Simulation summary

W2Co3Cu3 (R32) / SevenNet-0 (machine-learned potential) / c44 59.25 GPa / maximum phonon frequency at Γ (simulation cell) 280.7 1/cm / ν_H 0.410 / longitudinal sound velocity v_l (polycrystalline) 4.449 km/s / transverse sound velocity v_t of the polycrystalline aggregate 1.738 km/s / θ_D from elastic constants 252.5 K
Ti6BSb2 (P-62m) / PET-OMat-S (machine-learned potential) / c44 82.16 GPa / ν_H 0.262 / longitudinal sound velocity v_l (polycrystalline) 5.962 km/s / transverse sound velocity v_t of the polycrystalline aggregate 3.386 km/s / θ_D from elastic constants 437.3 K
Mg2Au4AgAl (R-3m) / PET-MAD-S 1.6 (machine-learned potential) / c44 23.11 GPa / ν_H 0.390 / longitudinal sound velocity v_l (polycrystalline) 3.337 km/s / transverse sound velocity v_t of the polycrystalline aggregate 1.417 km/s / θ_D from elastic constants 185.0 K
LaScCu4 (P6/mmm) / PET-OMat-S (machine-learned potential) / c44 10.57 GPa / ν_H 0.397 / longitudinal sound velocity v_l (polycrystalline) 3.872 km/s / transverse sound velocity v_t of the polycrystalline aggregate 1.601 km/s / θ_D from elastic constants 204.9 K